Simulation summary

| formula | symmetry | theory | result |
|---|---|---|---|
| C26H6F10N2 | #2 | r2SCAN+rVV10 | elastic constant C44 10.9 GPa; elastic constant C55 9.2 GPa; elastic constant C66 6.0 GPa; elastic constant C14 1.2 GPa; elastic constant C15 4.1 GPa; elastic constant C16 -3.4 GPa |
| K3AmSb2O6 | #164 | DFT-HSE06 | calculated Eg^dir 3.02 eV |
| Gd2O2(CN2) | P63/mmc | DFT-r2SCAN | nearest-neighbour C–N distance 1.23 angstrom; nearest-neighbour Gd–O distance 2.27 angstrom |
| Cs3IrCl7 | #127 | r2SCAN+rVV10 | electron occupation of the 5p subshell per cesium atom 6.0; barycentre of the filled part of the Cs 5p band referenced to the valence band edge Ev -6.61 eV; electron occupation of the 5d subshell per iridium atom 7.1; barycentre of the filled part of the Ir 5d band referenced to the valence band edge Ev -3.00 eV; electron occupation of the 3p subshell per chlorine atom 5.5; barycentre of the filled part of the Cl 3p band referenced to the valence band edge Ev -2.06 eV |
| YInSn | #63 | DFT-r2SCAN | E_form -0.6 eV per atom |
| La2Pd4In5 | #69 | DFT-r2SCAN | electron occupation of the 5d subshell per lanthanum atom 2.0; lanthanum 5d band centre (filled states only, Fermi level at zero) -2.03 eV; electron occupation of the 4f subshell per lanthanum atom 0.1; lanthanum 4f band centre (filled states only, Fermi level at zero) -1.69 eV; electron occupation of the 4d subshell per palladium atom 9.3; palladium 4d band centre (filled states only, Fermi level at zero) -3.01 eV |
| C12H12BIN8Pb | #2 | r2SCAN+rVV10 | hydrostatic pressure coefficient of the energy gap -140 meV/GPa; calculated dE_g/d ln V 1.66 eV; calculated change in the smallest direct energy gap per unit volumetric strain 2.26 eV; bulk modulus −V(∂P/∂V) 11.8 GPa |
| Cs2CuCrS4 | #15 | r2SCAN+rVV10 | me* 13.00 m_e |